Computed values

r2SCAN+rVV10 gives the band of the bend of GeH bonded to three Si (2 modes per cell) at the reacting site after the step H2O(g) → OH* + H* (at the two atoms of one dimer (bare Si and bare Ge)) on Si(001)-2×1 surface without adsorbates (2.4 nm² per periodic cell) (remark: the product may have lower forms) a harmonic frequency ω of the band's lowest-frequency mode of 545 1/cm and a harmonic frequency ω of the band's highest-frequency mode of 572 1/cm. r2SCAN+rVV10 predicts that the band of the antisymmetric N-C stretch of CH3 bonded to N (mixed with the rock of CH3 bonded to N; 3 modes per cell) at the reacting site after the step O-H* + Mo(NMe2)4 → O-Mo(NMe2)3* + HNMe2 on α-cristobalite SiO2(101) slab bearing 4.9 single silanols (≡Si-OH) per square nanometer of surface (1.6 nm² per periodic cell) (remark: such values missed their lab check in r2SCAN+rVV10; the product may have lower forms) has a harmonic frequency ω of the band's lowest-frequency mode of 1152 1/cm and a harmonic frequency ω of the band's highest-frequency mode of 1176 1/cm.